DFT results

When Ta3Nb3P2N4 [P1] is calculated with DFT (PBEsol), the excess enthalpy over a mechanical mixture of C2 TaNbP2 and C2 TaNbN2 is 306.0 meV atom⁻¹.